Simulation summary

Formula & Space group & Case & Method & Remark & Result \\
\hline
AsCl5 & C2/m & at 0.5 GPa & HSE06+D3 & - & longest center-to-vertex distance in the As coordination polyhedron 2.257 Å; ΔV/V -5.085 % \\
BiHgBaNa & F-43m, cubic & +0.5% biaxial strain parallel to (111) & DFT (PBEsol) & doubtful & directionally averaged hole effective mass (harmonic mean) 0.181 m_0 \\